Within r2SCAN+rVV10, one Kr atom in densified SiO₂ glass (at one cell's limiting aperture, a ring window of 7 Si and 7 O atoms, centered 1.91 Å from the closest atom of the undeformed glass, nearest contact Kr–O 2.63 Å) (remark: the glass is a bond-switching model) is found to have a length of the hop over the barrier of 4.5 Å, a largest net move of an atom of the glass in the hop over the barrier of 0.9 Å, a barrier of that single hop from its shallower side (at coarser settings) of 1.58 eV and a barrier of that single hop from its deeper side (at coarser settings) of 1.60 eV. Within r2SCAN, an O atom (bonded to 1 In, 2 Ga and 1 Zn; 3.12 Å from the defect) at an O vacancy holding two H (charge +2; as one H on metal and a hydroxyl; the missing O was bonded to 2 In and 1 Ga; nearest metals In at 2.1 Å, In at 2.4 Å, Ga at 2.4 Å, Ga at 3.2 Å and Zn at 3.5 Å) in amorphous In-Ga-Zn-O (In:Ga:Zn = 3:1:2) (remark: not checked against measurements; a learned potential made the glass; without the cell's charged background, about 0.2 eV higher per unit of positive charge; with the core hole its sign may differ) is found to have an initial-state O 1s binding-energy shift (relative to its element's mean in the defect-free film) of 0.08 eV and an initial-state O 1s binding-energy shift (relative to the same atom without the defect) of 0.34 eV. Within RPBE ΔSCF on r2SCAN+rVV10 geometries, a surface Ru atom (bonded to 9 Ru, and to Cl of the adsorbate; 1.2 Å below the adsorbate-free surface's top heavy atom; one of 3 alike) beside reacted MoOCl4 (split into Cl3MoO (on O and Ru) and Cl (on Ru)) on Ru(0001) surface with a 1/4 ML p(2×2) oxygen adlayer in hcp hollow sites (surface concentration Γ = 0.99 nm⁻²) (remark: its lab check passed, but had no case like this; other products may be lower) is found to have a core-level Ru 3d5/2 binding energy (from the Fermi level, calibrated to one measured line) of 279.71 eV and a core-level Ru 3d5/2 binding-energy shift (relative to the substrate's own line) of -0.28 eV. barium metal (Ba) [Im-3m] (structure optimized with r2SCAN) was studied in r2SCAN + spin-orbit coupling + Boltzmann transport with a constant mean free path (remark: the same calculation in r2SCAN missed its lab check; the structure isn't fully relaxed), where its ordinary weak-field Hall coefficient at 295 K (negative if electron-like) equals 6.46 ×10⁻¹⁰ m³/C. H + MoCl₄ → HCl + MoCl₃ (abstraction, gas phase) was studied in r2SCAN-D4//ωB97X-D3(BJ) (remark: the same calculation in ωB97M-V missed its lab check on transition metals' reaction enthalpies), where its reaction enthalpy at 298 K equals -75.2 kJ/mol. Within optB88-vdW//rev-vdW-DF2, CH₂CHC(O)CCHC on Mo(110) (remark: the same calculation in rev-vdW-DF2 missed its lab check) is found to have a formation energy (against CH4(g), H2O(g) and H2(g)) of 4.60 eV. A free-standing (100) nanofilm (thickness 1.04 nm) of ruthenium monoaluminide (RuAl) [Pm-3m] (7 atomic layers thick, Al-terminated top and bottom, top side covered with 5.6 ordered O adatoms per nm²) was studied in r2SCAN, where its relaxed interlayer spacing (layers 1 and 2 from the top) equals 1.397 Å, its relaxed interlayer spacing (layers 2 and 3 from the top) equals 1.518 Å and its relaxed interlayer spacing (layers 3 and 4 from the top) equals 1.469 Å. the gas-phase reaction CuCl(CO) → CuCl + CO was studied in a collision-limit estimate on CCSD(T)//PBE0-D3(BJ) (remark: not checked against measurements), where its log10 of an upper bound on the high-pressure rate constant in s⁻¹ (200 °C) equals -2.3, its log10 of an upper bound on the high-pressure rate constant in s⁻¹ (300 °C) equals 1.1 and its log10 of an upper bound on the high-pressure rate constant in s⁻¹ (400 °C) equals 3.6. Within ωB97M-V//ωB97X-D3(BJ), the gas-phase dissociative electron attachment e⁻ + ZrCl3(OPh) → ZrCl2(OPh)⁻ + Cl (remark: not checked against measurements) is found to have a thermochemical threshold energy at 0 K of 3.73 eV. Within ωB97M-V//ωB97X-D3(BJ), gaseous HfCl3(OSiMe3) (name: trichloro(trimethylsiloxo)hafnium) is found to have a C 2p share of the orbital emptied by vertical ionization of 54 %, a O 2p share of the orbital emptied by vertical ionization of 19 %, a Si 3p share of the orbital emptied by vertical ionization of 9 %, a H 1s share of the orbital emptied by vertical ionization of 6 %, a Cl 3p share of the orbital emptied by vertical ionization of 4 % and a root-mean-square radius of the orbital emptied by vertical ionization of 2.1 Å. Within r2SCAN, the 11 O atoms (those within 4 Å of the defect) at an O vacancy holding one H (charge +1; as H on metal; the missing O was bonded to 2 In and 1 Ga; nearest metals Ga at 1.8 Å, In at 2.6 Å, In at 2.6 Å, Ga at 2.9 Å and In at 3.6 Å) in a-InGaO (In:Ga = 3:1) (remark: not checked against measurements; a learned potential made the glass; without the cell's charged background, about 0.2 eV higher per unit of positive charge) is found to have a mean initial-state O 1s binding-energy shift (relative to the same atoms without the defect) of -0.01 eV. the gas-phase dissociative ionization e⁻ + HMe-amd → CH3NC(CH3)NH + CH3⁺ + 2 e⁻ (parent molecule: N,N'-dimethylacetamidine) was studied in PBE0-D3(BJ)//ωB97X-D3(BJ), where its thermochemical threshold energy at 0 K equals 13.27 eV. Within r2SCAN ΔSCF on r2SCAN+rVV10 geometries, an Al atom (bonded to 3 Cl, and to Al of the surface) of intact adsorbed AlCl3 on bare Al(111) (coverage 0.91 per nm²) (remark: its lab check passed, but had no case like this) is found to have a core-level Al 2p3/2 binding energy (from the Fermi level, calibrated to one measured line) of 74.03 eV, a core-level Al 2p3/2 binding-energy shift (relative to the substrate's own line) of 1.37 eV, an initial-state part of the Al 2p3/2 shift (relative to the substrate's own line) of 0.82 eV and a final-state (screening) part of the Al 2p3/2 shift (relative to the substrate's own line) of 0.55 eV. An In atom (bonded to 5 O; 3.02 Å from the defect) at an O vacancy holding one H (charge -1; as H on metal; the missing O was bonded to 2 In, 1 Ga and 1 Zn; nearest metals Ga at 1.8 Å, In at 1.9 Å, Zn at 2.6 Å, In at 3.0 Å and Ga at 3.6 Å) in amorphous In-Ga-Zn-O (In:Ga:Zn = 1:3:2) was studied in r2SCAN (remark: not checked against measurements; a learned potential made the glass; it may ionize in a larger cell; metals trap two of the electrons, and in HSE06 such forms are almost never as stable as charge +1; without the cell's charged background, about 0.2 eV higher per unit of positive charge; with the core hole its sign may differ), where its initial-state In 1s binding-energy shift (relative to its element's mean in the defect-free film) equals 0.00 eV and its initial-state In 1s binding-energy shift (relative to the same atom without the defect) equals -0.19 eV. Within HSE06, interstitial O near the a-Al₂O₃/a-InGa₃Zn₂O₈ interface (2.9 Å deep in the amorphous Al₂O₃ measured from interface #2, number of bonds: 2 to O for charge +2 e, 3 to Al for charge -2 e) (remark: one site in one model; this method missed its lab check) is found to have an effective correlation energy U (charge +1) of 1.32 eV, an effective correlation energy U (charge 0) of 0.77 eV and an effective correlation energy U (charge -1) of -0.18 eV. an individual Ru adatom on Co(0001) at +1.5% (tensile) in-plane biaxial strain was studied in transition-state theory on r2SCAN+rVV10 with RPBE's prefactor (remark: not checked against measurements; only a scale, as the barrier is under 3 kT), where its rate per path of hopping in the easiest direction (25 °C) equals 1.2e+11 s⁻¹, its rate per path of hopping in the easiest direction (100 °C) equals 2.1e+11 s⁻¹, its rate per path of hopping in the easiest direction (250 °C) equals 4e+11 s⁻¹ and its rate per path of hopping in the easiest direction (400 °C) equals 5.8e+11 s⁻¹. Within harmonic transition-state theory on RPBE//rev-vdW-DF2, SiH₃N(CH₃)₂(a) → SiH₂N(CH₃)₂(a) + H(a) on the W(110) facet (remark: it probably has a faster way to split) is found to have a log10 of the forward rate constant in s⁻¹ (200 °C) of 12.5, a log10 of the forward rate constant in s⁻¹ (300 °C) of 12.6, a log10 of the forward rate constant in s⁻¹ (400 °C) of 12.7, a log10 of the backward rate constant in s⁻¹ (300 °C, per site at unit coverages) of 9.8 and a log10 of the reaction probability per collision from the gas (300 °C) of 0.0. Within HSE06, the (V_O + V_Al) complex in theta-aluminium oxide (charge 0, spin 1/2, on the Al site with 4 O at a mean 1.77 Å and the O site with 3 Al at a mean 1.83 Å, about Cs symmetry, nucleus: O with 2 Al at 1.89 Å, with the most spin) is found to have a net p spin on the atom (in its PAW sphere) of 0.711 electrons. The B_C defect in 4H-carborundum (4H polytype, charge 0, spin 1/2, on the quasi-cubic site of C, about C1 symmetry, nucleus: Si with 3 C at 1.89 to 1.90 Å and 1 B at 1.92 Å, 1.92 Å from the atom with the most spin, mean of 2 alike) was studied in HSE06, where its net spin on the atom (in its Voronoi cell) equals 0.002 electrons, its net s spin on the atom (in its PAW sphere) equals -0.002 electrons, its net p spin on the atom (in its PAW sphere) equals -0.005 electrons and its net d spin on the atom (in its PAW sphere) equals 0.006 electrons. Within r2SCAN, B substituting for Si at the Σ9 (221)[1-10] symmetric tilt grain boundary in fluorite CoSi2 (solute replacing Si at 3.3 Å from the GB plane, coverage of 1 atom per 1.27 nm²) (remark: not checked against measurements) is found to have a segregation energy from a substitutional site in bulk CoSi2 (negative if bound) of -0.73 eV. Within scalar-relativistic r2SCAN, an isolated Ni⁰–Ta⁰ atom pair (lowest of the calculated electronic states) is found to have a highest occupied orbital energy (0.35 Å apart) of -6.82 eV, a highest occupied orbital energy (0.4 Å apart) of -6.59 eV, a highest occupied orbital energy (0.45 Å apart) of -5.54 eV, a highest occupied orbital energy (0.5 Å apart) of -4.76 eV, a highest occupied orbital energy (0.6 Å apart) of -4.32 eV and a highest occupied orbital energy (0.7 Å apart) of -3.86 eV. Within binary-encounter-Bethe (BEB) theory on Hartree-Fock orbitals with an ωB97M-V threshold, gaseous LaCp (name: (cyclopentadienyl)lanthanum) (remark: not checked against measurements; its ionization threshold is unsure; Hartree-Fock's electronic state may differ from DFT's; a ground state's spin is unsure; spin-contaminated) is found to have a total electron-impact ionization cross section at 8 eV of 4.11 Å², a total electron-impact ionization cross section at 10 eV of 6.24 Å², a total electron-impact ionization cross section at 12 eV of 8.14 Å², a total electron-impact ionization cross section at 15 eV of 10.3 Å², a total electron-impact ionization cross section at 20 eV of 13.4 Å² and a total electron-impact ionization cross section at 30 eV of 17.1 Å². Within ωB97M-V//ωB97X-D3(BJ), gaseous AlClI (name: chloroiodoaluminium) (remark: not checked against measurements) is found to have a vertical ionization energy of 8.26 eV, a vertical electron affinity of 1.98 eV, an adiabatic electron affinity of 2.61 eV and an anion vertical detachment energy of 3.02 eV. Within r2SCAN ΔSCF on HSE06 geometries, a Hf atom (bonded to 6 O at 1.99 to 2.17 Å; 5.8 Å into the amorphous HfO2 from the interface) in a stack of HfO2 on In-terminated InP(001) (remark: atoms' shifts narrowly missed their lab check; one small model of the interface; the frozen core made Hf's shifts 21% too large in test molecules) is found to have a core-level Hf 4f binding-energy shift (relative to the mean line inside the amorphous HfO2) of -0.36 eV. Within r2SCAN+rVV10 on rescaled PBEsol geometries, the step running along the [1-10] direction on the (110) facet of moly disilicide (MoSi₂) (C11b structure, unreconstructed, one layer high, from the vicinal (1 1 -1) surface with terraces 7.8 Å wide, third lowest-energy edge termination in PBEsol at midway chemical potentials, whose least coordinated atom is Mo with 5 neighbours, with 1 fewer Si atom per period than the crystal and its terraces would have) (remark: this method missed its lab check; run without spin, though a magnetic state lies lower) is found to have a step formation energy per period (chemical potentials midway between the pure elements' limits) of 1402 meV, a step formation energy per length (chemical potentials midway between the pure elements' limits) of 309.8 meV/Å, a step formation energy per period (Mo-rich, at pure Mo's chemical potential) of 1034 meV and a step formation energy per period (Si-rich, at pure Si's chemical potential) of 1769 meV. tungsten cluster containing 4 atoms, supported on titanium(0001) (putative global minimum, unreacted with the surface) was studied in r2SCAN+rVV10 (remark: this method missed its lab check; the slab's magnetism may be an artefact), where its binding energy per atom against isolated adatoms (positive if bound) equals 1.10 eV, its energy per atom relative to the bulk metal equals 1.77 eV, its binding energy per atom against free atoms (positive if bound) equals 6.59 eV and its energy to split into adsorbed clusters of 2 and 2 atoms equals 2.24 eV. Within rev-vdW-DF2//r2SCAN+rVV10, the reaction SiH2CH3* + H* → SiH2* + CH4(g) (elimination from an adsorbed fragment; the group's CH3 leaves with the other site's H) at two neighbouring atoms of a step's edge (Si-SiH2CH3 and Si-H) on otherwise H-covered Si(001)-2×1 with unrebonded SB steps (4.73 nm² cell) (remark: not checked against measurements) is found to have an activation barrier of 2.78 eV. Within r2SCAN ΔSCF on HSE06 geometries, an N atom (bonded to 1 Si at 1.88 Å, 1 Al at 1.89 Å and 2 Ga at 1.98 to 2.04 Å; 5.2 Å from the defect's centre; 0.7 Å into the Al0.25Ga0.75N from the interface at the N face (000-1) of Al0.25Ga0.75N) at an N vacancy (charge -1; 1.8 Å into the amorphous Si3N4 from the interface at the N face (000-1) of Al0.25Ga0.75N) in a stack of Si₃N₄ on polar Al₀.₂₅Ga₀.₇₅N surfaces (remark: atoms' shifts narrowly missed their lab check; one small model of the interface) is found to have a core-level N 1s binding-energy shift (relative to the same atom without the defect) of 1.64 eV. the F adatom defect in free-standing monolayer InSe was studied in dielectric-dependent range-separated hybrid r2SCAN (remark: the same atoms are lower as another defect; such values missed their lab check), where its transition level above valence band (+1/0) equals 1.67 eV, its transition level below conduction band (+1/0) equals 1.51 eV, its transition level relative to the vacuum level (+1/0) equals -5.28 eV, its transition level above valence band (0/-1) equals 1.82 eV, its transition level below conduction band (0/-1) equals 1.36 eV and its transition level relative to the vacuum level (0/-1) equals -5.12 eV. Within HSE06 on r2SCAN+rVV10 geometries, layered hexagonal GaN co-doped with 16.7 cat% Ca and 16.7 cat% Ge, held flat (fully relaxed, single Ga₃₂Ca₈Ge₈N₄₈ SQS) (remark: not checked against measurements) is found to have a highest filled level relative to the wurtzite phase's (aligned at the anions) of 0.14 eV and a lowest empty level relative to the wurtzite phase's (aligned at the anions) of -0.11 eV. interstitial O in a stack of monoclinic HfO₂(001) sandwiched between TaC(001) electrodes (interface 2, 3.9 Å on the electrode side, density per area 7.5×10¹³ cm⁻²) was studied in PBEsol (remark: one site in one model), where its Bader charge of the O atom equals -1.26 e. model 2 of an O vacancy with added 2 F near the a-SiO₂/a-InGaZnO₄ interface (d_int = 6.6 Å (in a-InGaZnO₄, from interface #1)) was studied in HSE06 (remark: one site in one model; shallow levels aren't counted), where its stable charge across the gap of amorphous InGaZnO4 equals 0.00 e.